Simulation summary

Compound; System; Theory; Remark; Result
a-SiO2 (4.1 OH/nm²); "C atom (in a molecule with no bond to the surface; bonded to 3 H and C; 2.9 Å above the adsorbate-free surface's top heavy atom) of intact adsorbed (3-aminopropyl)triethoxysilane, adsorption density 0.69 nm⁻²"; r²SCAN+rVV10; "one small patch, and a learned potential made the glass; the surface is metastable, as it has a lower form"; "bond length C-H 1.09 Å; bond length C-C 1.51 Å"
gaseous GeH2(OMe2); name: (dimethyl ether)dihydridogermanium; ωB97M-V//ωB97X-D3(BJ); -; change in the cation's energy on relaxing from the neutral's geometry -0.75 eV
silicon; single vacancy paired with a substitutional C impurity, charge -1, spin 1/2, about Cs symmetry, nucleus: Si with 4 Si at 2.35 to 2.36 Å, 3.81 Å from the atom with the most spin, mean of 2 alike; HSE06; -; "net spin on the atom (in its Voronoi cell) 0.037 electrons; net s spin on the atom (in its PAW sphere) 0.004 electrons; net p spin on the atom (in its PAW sphere) 0.013 electrons; net d spin on the atom (in its PAW sphere) 0.001 electrons"
the gas-phase dissociation CoO(OH)⁻ → CoO + OH⁻; -; ωB97M-V//ωB97X-D3(BJ); not checked against measurements; dissociation energy at 0 K 4.58 eV
free-standing (101) slab of polar orthorhombic (Pca21) ZrO2 with 8 cation layers; polarization along c, 1 NH2⁻ adsorbed on the positive surface and 1 H⁺ on the negative surface per 37 Å² cell; HSE06 on r²SCAN+rVV10 geometries; "this method missed its lab check; sensitive to the arrangement of H; the k-mesh can miss a band edge"; "ionisation energy (from the bulk band edge, polarization's positive face) 7.05 eV; ionisation energy (from the bulk band edge, polarization's negative face) 6.80 eV"
hydroxylated α-Al2O3(0001), with 15.3 bridging OH per nm²; "C atom (bonded to 3 H and Al; one of 2 alike) of intact adsorbed AlMe2(OiPr), coverage 0.73 per nm²"; r²SCAN ΔSCF on r²SCAN+rVV10 geometries; not checked against measurements; "core-level C 1s binding-energy shift (relative to C bonded to 3 H and Al in gaseous AlMe2(OiPr)) -2.10 eV; initial-state part of the C 1s shift (relative to C bonded to 3 H and Al in gaseous AlMe2(OiPr)) -1.22 eV; final-state (screening) part of the C 1s shift (relative to C bonded to 3 H and Al in gaseous AlMe2(OiPr)) -0.88 eV"
gaseous (tert-butylimido)tris(diethylamido)tantalum (Ta(NtBu)(NEt2)3); Ta atom (bonded to 4 N), free gas-phase molecule; RPBE ΔSCF on r²SCAN+rVV10 geometries; "its lab check passed, but lacked some of these elements; its calibration, in a metal, may not carry over; less sure for a transition metal in a compound"; core-level Ta 4f7/2 binding energy (from the vacuum level, calibrated to one measured line) 28.48 eV
single Al atom on suspended graphene with a one-ring pore (six C atoms removed) and N substituted at its 6 rim sites; -; r²SCAN+rVV10; this method missed its lab check; "binding energy (at its deepest site, against the free atom, positive if bound) 4.48 eV; energy relative to bulk Al (at its deepest site) -0.74 eV; energy relative to an adatom on the pristine sheet (at its deepest site) -3.40 eV"
indium arsenide; N at the As position, defect conc. 1E20/cm³, charge 0; r²SCAN + T-matrix and Boltzmann transport; "this method missed its lab check; the host's gap nearly or wholly closes in this functional"; "mean phonon-defect scattering rate (0.5 THz) 0.032 ns⁻¹; mean phonon-defect scattering rate (1 THz) 1.4 ns⁻¹; mean phonon-defect scattering rate (1.5 THz) 22 ns⁻¹; mean phonon-defect scattering rate (2 THz) 73 ns⁻¹"
the gas-phase dissociation Al(iBu)3 → Al(iBu)2 + iBu; -; PBE0-D3(BJ)//ωB97X-D3(BJ); not checked against measurements; bond dissociation energy at 0 K 3.22 eV
scission of surface-bound CNH into surface-bound NH and a carbon adatom on Ru(10-11); -; RPBE//rev-vdW-DF2; -; activation barrier from the adsorbed reactant 0.91 eV
clean surface of InGaZnO4 in the amorphous phase; "C atom (in C2H3O2; bonded to 2 O and C) of reacted acetic acid (split into C2H3O2 (on In and Zn) and H (on O)), adsorption density 0.86 nm⁻²"; r²SCAN ΔSCF on r²SCAN+rVV10 geometries; "not checked against measurements; one small patch, and a learned potential made the glass; other products may be lower; less sure, as electrons probably drifted into a level that the hole pulls down"; "core-level C 1s binding-energy shift (relative to C bonded to 2 O and C in gaseous AcOH) -0.53 eV; final-state (screening) part of the C 1s shift (relative to C bonded to 2 O and C in gaseous AcOH) -2.00 eV"